First-principles data

The reaction Sc* + 3 F* + HBr(g) → Sc vacancy + ScF2Br(g) + HF(g) at a top Sc atom (originally bonded to 6 F) on sixfold-coordinated site on ScF$_{3}$(100) (1.62 nm^2 surface supercell) was studied in rev-vdW-DF2//r²SCAN+rVV10 (remark: r2SCAN+rVV10 missed its lab check on which materials etch; includes a rearrangement of the surface; the vacancy's form may be peculiar to r2SCAN+rVV10), where its overall reaction energy per atom removed equals 4.48 eV.

Within RPBE//r²SCAN+rVV10, the reaction N-H* + Mg(EtCp)2 → N-Mg(EtCp)* + EtCpH (first ligand exchange) on β-Si$_{3}$N$_{4}$(0001) (NH$_{2}$: 6.0/nm², NH: 6.0/nm²) (slab area 1.50 nm² per cell) (remark: not checked against measurements; a ligand has slipped in that state) is found to have an adsorption energy before reaction (negative if bound) of 0.70 eV.

Within harmonic transition-state theory on RPBE//rev-vdW-DF2, the surface reaction CH$_{3}$OH* → CH$_{3}$* + OH* on the (0001) facet of Ru precovered with 1.9 1,3-CHD nm⁻² (1.59 nm² cell, chd: 1,3-cyclohexadiene) (remark: a structure isn't fully relaxed) is found to have a log10 of the backward rate constant in s⁻¹ (300 °C, per site at unit coverages) of -3.2 and a log10 of the reaction probability per collision from the gas (300 °C, if the layer doesn't block it) of -15.0.

4H-polytype SiC(000-1) with a single H on each top C atom, after it has adsorbed 4.1 H per nm² (0.98 nm^2 surface supercell) was studied in r²SCAN+rVV10 (remark: a rebuilt layer, which a real surface needn't reach; from a provisional projection; on the hexagonally stacked one of this polytype's two terraces), where its mean ICOHP of the intact back bonds to Si before the modification (surface C bonded to 1 H of the added atoms) equals -7.20 eV and its mean ICOHP of the intact back bonds to Si after the modification (surface C bonded to 1 H of the added atoms) equals -7.37 eV.

Within rev-vdW-DF2, the band of the O-H stretch of OH bonded to La (one mode per cell) at the reacting site after the step La-O-H* + HfCl4 → La-O-HfCl3* + HCl (earlier: LaCp3 binds at O-H and loses Cp as CpH, then H2O replaces the grafted group's Cp with OH, releasing CpH (twice)) on α-cristobalite SiO2(101) with 4.9 single silanols per nm² (1.6 nm² cell) (remark: such values missed their lab check in r2SCAN+rVV10; the product may have lower forms) is found to have a harmonic wavenumber of 3732 cm-1.

Within PBEsol at r²SCAN's lattice, the Si–N complex (Si$_{\mathrm{Al}}$–N$_{\mathrm{i}}$) in 2H-aluminum nitride (q = +1, point group Cs) is found to have a bond length N-N (at the defect) of 1.363 Å and a mean distance from Si to 4 N neighbours (for the defect's Si) of 1.743 Å.

Within LAK on r²SCAN geometries, an O atom (bonded to 3 Ga; 3.21 Å from the defect) at an O vacancy holding one H (charge +1; as H on metal; the missing O was bonded to 1 In and 2 Ga; nearest metals Ga at 1.7 Å, In at 2.1 Å, Ga at 2.3 Å, Ga at 3.2 Å and Ga at 3.4 Å) in amorphous indium gallium oxide with an atomic In:Ga ratio of 1:5 (remark: such values missed their lab check; a learned potential made the glass) is found to have a quadrupole coupling C_Q of ¹⁷O of 4.39 MHz.

Within PBEsol on r²SCAN geometries, the recoil ejection of F from the surface of initially bare cubic TaN(100), then modified (N replaced by 3 F: 1.3 per nm²) (outermost F atom with 1 F-Ta bond to the surface, recoil along the outward surface normal, 0.77 nm² cell, 0 K) (remark: not checked against measurements) is found to have a frozen-atom removal energy (to take neutral F far away with every atom frozen) of 6.30 eV.

Within HSE06, Ga-site Cr (CrGa) in zinc blende gallium arsenide (ground-state configuration in each charge state) is found to have an isotropic principal value of the elastic dipole (positive if it expands the crystal) (charge +1, Fermi level at the valence band top) of 0.7 eV.

Within rev-vdW-DF2, the reaction Ni(CH2CHCH2)2* → Ni(CH2CHCH2)(CH2CHCH)* + H* on Ni-terminated δ-Ni2Si(100) (axes b < a < c) precovered with 5.7 Cl per nm² (1.05 nm² cell) (remark: this method missed its lab check on clean surfaces' barriers) is found to have an activation barrier from the adsorbed reactant of 1.05 eV and an energy of the transition state relative to the gas-phase reactant of -0.62 eV.

An O atom (bonded to 2 In and 1 Ga at 1.89 to 2.19 Å) in amorphous indium gallium oxide with an atomic In:Ga ratio of 1:2 (quenched sample no. 5, free of defects) was studied in r²SCAN with semicore states (remark: such values missed their lab check; a learned potential made the glass), where its quadrupole coupling C_Q of ¹⁷O equals 3.81 MHz.

Within ωB97M-V/SMD//B3LYP-D4, the silicon nitride wet-etch step in which two HF molecules cleave the Si-N bond of the model cluster Si(NHSiH$_{3}$)F$_{2}$-NHSiH$_{3}$ in water (3 additional explicit water molecules, 1 M preassociated etchant, associative pathway) (remark: this method missed its lab check) is found to have an electronic energy of the product complex relative to the separated reactants of -172.9 kJ/mol.